DFT (PBEsol) gives Rh3Li2B2 (Pbam) (r²SCAN geometry, c < a < b setting) a ballistic conductance per area (across the (001) plane) of 0.389 ×10¹⁵ S/m², a ballistic conductance per area (across the (100) plane) of 0.326 ×10¹⁵ S/m², a ballistic conductance per area (across the (010) plane) of 0.288 ×10¹⁵ S/m², a ballistic conductance per area (across the (110) plane) of 0.312 ×10¹⁵ S/m², a ballistic conductance per area (across the (101) plane) of 0.369 ×10¹⁵ S/m² and a ballistic conductance per area (across the (011) plane) of 0.376 ×10¹⁵ S/m².
r2SCAN with spin–orbit coupling gives Zn2Lu (Imma) (r²SCAN geometry, a < b < c setting) a ballistic conductance per area (across the (001) plane) of 0.448 ×10¹⁵ S/m², a ballistic conductance per area (across the (100) plane) of 0.586 ×10¹⁵ S/m², a ballistic conductance per area (across the (010) plane) of 0.528 ×10¹⁵ S/m², a ballistic conductance per area (across the (110) plane) of 0.587 ×10¹⁵ S/m², a ballistic conductance per area (across the (101) plane) of 0.568 ×10¹⁵ S/m² and a ballistic conductance per area (across the (011) plane) of 0.515 ×10¹⁵ S/m².
DFT (r2SCAN) predicts that Cu2LuSi2 (I4/mmm) (r²SCAN geometry) has a ballistic conductance per area (across the (001) plane) of 0.392 ×10¹⁵ S/m², a ballistic conductance per area (across the (100) plane) of 0.423 ×10¹⁵ S/m², a ballistic conductance per area (across the (110) plane) of 0.403 ×10¹⁵ S/m², a ballistic conductance per area (across the (101) plane) of 0.422 ×10¹⁵ S/m² and a ballistic conductance per area (across the (111) plane) of 0.404 ×10¹⁵ S/m².
LAK predicts that Ca5Ir (Pnma) (r2SCAN structure, axes c < a < b) has a ballistic conductance per area (across the (111) plane) of 0.249 ×10¹⁵ S/m².
LAK predicts that Zr2Al3 (Fdd2) (r2SCAN structure, axes c < a < b) has a ballistic conductance per area (across the (111) plane) of 0.430 ×10¹⁵ S/m².
hybrid DFT (HSE06) gives BaGe (Cmcm) (r²SCAN geometry, c < a < b setting) a ballistic conductance per area (across the (001) plane) of 0.127 ×10¹⁵ S/m², a ballistic conductance per area (across the (100) plane) of 0.0894 ×10¹⁵ S/m², a ballistic conductance per area (across the (010) plane) of 0.0399 ×10¹⁵ S/m², a ballistic conductance per area (across the (110) plane) of 0.0860 ×10¹⁵ S/m², a ballistic conductance per area (across the (101) plane) of 0.115 ×10¹⁵ S/m² and a ballistic conductance per area (across the (011) plane) of 0.121 ×10¹⁵ S/m².
r2SCAN with spin–orbit coupling gives AgMgLa (P-62m) (r²SCAN geometry) a ballistic conductance per area (across the (0001) plane) of 0.562 ×10¹⁵ S/m², a ballistic conductance per area (across the (10-10) plane) of 0.353 ×10¹⁵ S/m², a ballistic conductance per area (across the (11-20) plane) of 0.358 ×10¹⁵ S/m² and a ballistic conductance per area (across the (10-11) plane) of 0.521 ×10¹⁵ S/m².
hybrid DFT (HSE06) gives LuPd2Ge (Pnma) (r2SCAN structure, axes c < b < a) a ballistic conductance per area (across the (001) plane) of 0.177 ×10¹⁵ S/m², a ballistic conductance per area (across the (100) plane) of 0.173 ×10¹⁵ S/m², a ballistic conductance per area (across the (010) plane) of 0.290 ×10¹⁵ S/m², a ballistic conductance per area (across the (110) plane) of 0.231 ×10¹⁵ S/m², a ballistic conductance per area (across the (101) plane) of 0.185 ×10¹⁵ S/m² and a ballistic conductance per area (across the (011) plane) of 0.224 ×10¹⁵ S/m².